Simulation summary

## Rh-on-Rh(111) thermal ALD (Rh(hfac)(CO)<sub>2</sub> → O<sub>2</sub> → CH<sub>3</sub>OH), doses: 10 Pa for 2 s then 100 Pa for 10 s then 100 Pa for 10 s, with 5 s purges, hfac: hexafluoroacetylacetonate
a mean-field microkinetic model on r2SCAN+rVV10//rev-vdW-DF2 (worse than guessing on published processes) results
remark: this model missed its lab check; the model has no sink for the precursor's carbon, so any that stays limits growth; no sign that the precursor is stable; the slab's lower magnetic state isn't used
upper bound of the ALD temperature window, 50–400 °C scan: 400 °C

## thermal ALD of Ru on Ru(10-15) from Ru(tmm)(CO)3, then O3, doses: 10 Pa for 2 s then 100 Pa for 10 s, with 5 s purges, tmm: trimethylenemethane
a mean-field microkinetic model on rev-vdW-DF2 (worse than guessing on published processes) results
remark: this model missed its lab check; every site acts as a step edge in the model; the precursor already loosens a ligand as it lands; the model has no sink for the precursor's carbon, so any that stays limits growth; no sign that the precursor is stable; saturation is unsure, as dense layers rebuild the surface; rests on which adsorbates are assumed to crowd each other; the precursor may go on decomposing, so the real window may end far lower; the film may be impure
upper bound of the ALD temperature window, 50–400 °C scan: 400 °C

## thermal ALD of Ir on Ir(111) from Ir(Me-amd)(CO)2, then O3, then H2, doses: 10 Pa for 2 s then 100 Pa for 10 s then 100 Pa for 10 s, with 5 s purges, Me-amd: N,N'-dimethylacetamidinate
a mean-field microkinetic model on rev-vdW-DF2 (worse than guessing on published processes) results
remark: this model missed its lab check; the model has no sink for the precursor's carbon, so any that stays limits growth; no sign that the precursor is stable; the precursor may go on decomposing, so the real window may end far lower; the film may be impure; by-products leave only because the model's crowding weakens their binding; near this end, the outcome rests on a by-product's vapour pressure, which is very unsure
upper bound of the ALD temperature window, 50–400 °C scan: 300 °C